With hybrid DFT (HSE06), we obtain for BaBiAuSe3 in P21/m a computed VBM–CBM gap of 1.2 eV.
With DFT (r2SCAN), we obtain for ScNb4Mn5 in P4/mmm an imaginary part of the interband dielectric function at 3 eV of 22 and an imaginary part of the interband dielectric function at 5 eV of 13.
With r2SCAN+U, we obtain for MnSbO4 in Pnc2 a m*_DOS (electrons) of 4.1 m₀, an effective density of states in the conduction band at room temperature of 2.1e+20 cm⁻³, an energy offset of the next same-spin conduction band of 1.38 eV, a valence-band hole effective mass of 6.3 m₀, a valence-band density-of-states effective mass of 4.7 m₀ and a NV (300 K) of 2.6e+20 cm⁻³.
With DFT (r2SCAN), we obtain for PdPt9In2 in P4/mmm a ⟨q_Bader⟩(Pd) of 0.18 e, a ⟨q_Bader⟩(Pt) of -0.28 e and a ⟨q_Bader⟩(In) of 1.16 e.